First-principles data

According to LAK on r2SCAN+rVV10 geometries, 2H-MoSe2 (space group P63/mmc) with Nb replacing 4.17% of the Mo atoms (6.7×10²⁰ cm⁻³) (non-SOC calculation, bulk layered phase, ordered array of charge-neutral dopants, undoped lattice constants from r2SCAN+rVV10) (remark: not checked against measurements) has an energy of the conduction valley at 0.25 of the way from K to H relative to the band edge (undoped host) of 0.172 eV, a change on doping in the energy of the conduction valley at 0.25 of the way from K to H relative to the band edge of 0.015 eV, a depth of the valence valley at K below the valence band edge (undoped host) of 0.315 eV and a change on doping in the depth of the valence valley at K below the valence band edge of -0.054 eV.
According to HSE06 on r2SCAN+rVV10 geometries, 2H-MoSe2 (P63/mmc) with 6.25% of the Se atoms replaced by As (2.0×10²¹ cm⁻³) (non-SOC calculation, bulk layered phase, ordered array of charge-neutral dopants, undoped lattice constants from r2SCAN+rVV10) (remark: not checked against measurements) has an energy of the conduction valley at 0.25 of the way from K to H relative to the band edge (undoped host) of 0.171 eV, a change on doping in the energy of the conduction valley at 0.25 of the way from K to H relative to the band edge of -0.004 eV, a depth of the valence valley at K below the valence band edge (undoped host) of 0.274 eV and a change on doping in the depth of the valence valley at K below the valence band edge of 0.253 eV.
At the r2SCAN on r2SCAN+rVV10 geometries level, 2H-WS2 (space group P63/mmc) with Br replacing 1.56% of the S atoms (5.7×10²⁰ cm⁻³) (non-SOC calculation, bulk layered phase, ordered array of charge-neutral dopants, undoped lattice constants from r2SCAN+rVV10) (remark: not checked against measurements) shows an energy of the conduction valley at 0.25 of the way from K to H relative to the band edge (undoped host) of 0.168 eV and a change on doping in the energy of the conduction valley at 0.25 of the way from K to H relative to the band edge of 0.100 eV.
At the HSE06 on r2SCAN+rVV10 geometries level, 2H-MoSe2 (space group P63/mmc) with Ta replacing 4.17% of the Mo atoms (6.7×10²⁰ cm⁻³) (non-SOC calculation, bulk layered phase, ordered array of charge-neutral dopants, undoped lattice constants from r2SCAN+rVV10) (remark: not checked against measurements) shows an energy of the conduction valley at 0.25 of the way from K to H relative to the band edge (undoped host) of 0.170 eV, a change on doping in the energy of the conduction valley at 0.25 of the way from K to H relative to the band edge of 0.009 eV, a depth of the valence valley at K below the valence band edge (undoped host) of 0.272 eV and a change on doping in the depth of the valence valley at K below the valence band edge of -0.038 eV.